Calculations on a complex of Sc substituting for Hf and Si substituting for Hf in o-hafnium oxide (Pca2_1, No. 29) (-2 charge state, S = 1/2, symmetry close to C1) with DD-PBE0 on HSE06 geometries (remark: the electron may be partly the host's own) yield a total net spin on hafnium atoms of 0.04 electrons, a total net spin on oxygen atoms of 0.35 electrons, a total net spin on scandium atoms of 0.01 electrons and a total net spin on silicon atoms of 0.60 electrons.